Q: What does DFT (r2SCAN) give for PdRuMgSc (space group P4mm, No. 99)?
A: The mean Bader charge (Sc) is 1.51 e, the mean Bader charge (Mg) is 1.57 e, the mean Bader charge (Ru) is -1.70 e and the mean Bader charge (Pd) is -1.38 e.

Q: What does r²SCAN+rVV10 give for V3S2 (space group I4/mmm)?
A: The mean Bader charge (V) is 0.73 e and the mean Bader charge (S) is -1.09 e.

Q: What does DFT (r2SCAN) give for Sc3Y13 (space group Amm2, No. 38)?
A: The mean Bader charge (Sc) is -0.20 e.

Q: What does DFT (r2SCAN) give for In7Ni4La3 (space group C2/m, No. 12)?
A: The mean Bader charge (La) is 1.41 e, the mean Bader charge (Ni) is -0.73 e and the mean Bader charge (In) is -0.19 e.

Q: What does DFT (r2SCAN) give for Ru5MoV6 (space group Cmmm, No. 65)?
A: The mean Bader charge (V) is 1.05 e, the mean Bader charge (Mo) is -0.42 e and the mean Bader charge (Ru) is -1.17 e.

Task: estimate the r²SCAN+U result for LiFePtO4 (space group Imma).
Answer: mean Bader charge (Li) 0.91 e, mean Bader charge (Fe) 1.91 e, mean Bader charge (Pt) 1.57 e and mean Bader charge (O) -1.10 e

Q: What does r²SCAN+U give for WO5P (space group P212121, No. 19)?
A: The mean Bader charge (W) is 3.02 e, the mean Bader charge (P) is 3.93 e and the mean Bader charge (O) is -1.39 e.

Q: What does DFT (r2SCAN) give for SnGaCuRhLa (space group P4/nmm, No. 129)?
A: The mean Bader charge (La) is 1.56 e, the mean Bader charge (Rh) is -1.07 e, the mean Bader charge (Cu) is -0.40 e, the mean Bader charge (Ga) is 0.27 e and the mean Bader charge (Sn) is -0.37 e.

Task: estimate the DFT (r2SCAN) result for In2Ba3O5F2 (space group I4/mmm, No. 139).
Answer: mean Bader charge (Ba) 1.59 e, mean Bader charge (In) 1.94 e, mean Bader charge (O) -1.38 e and mean Bader charge (F) -0.87 e

Task: estimate the DFT (r2SCAN) result for Mg2Pt2Ge (space group C2/c).
Answer: mean Bader charge (Mg) 1.62 e, mean Bader charge (Pt) -1.62 e and mean Bader charge (Ge) -0.01 e

Q: What does DFT (r2SCAN) give for K2RhS2 (space group Immm)?
A: The mean Bader charge (K) is 0.80 e, the mean Bader charge (Rh) is 0.24 e and the mean Bader charge (S) is -0.91 e.

Task: estimate the r²SCAN+rVV10 result for InTlCs2I6 (space group R-3, No. 148).
Answer: mean Bader charge (Cs) 0.85 e, mean Bader charge (Tl) 0.58 e, mean Bader charge (In) 1.23 e and mean Bader charge (I) -0.59 e

Q: What does DFT (r2SCAN) give for CoPd2Pt8 (space group C2/m)?
A: The mean Bader charge (Co) is 0.80 e, the mean Bader charge (Pd) is 0.12 e and the mean Bader charge (Pt) is -0.13 e.

Q: What does DFT (r2SCAN) give for Ca7Mg3 (space group C2/m)?
A: The mean Bader charge (Ca) is 1.08 e and the mean Bader charge (Mg) is -2.29 e.

Task: estimate the DFT (r2SCAN) result for InSc2Y (space group P4/mmm, No. 123).
Answer: mean Bader charge (Y) 1.03 e, mean Bader charge (Sc) 0.67 e and mean Bader charge (In) -2.36 e

Q: What does r²SCAN+rVV10 give for C15H14N2O3 (space group C2/c, No. 15)?
A: The mean Bader charge (C) is 0.35 e, the mean Bader charge (H) is 0.07 e, the mean Bader charge (O) is -1.21 e and the mean Bader charge (N) is -1.29 e.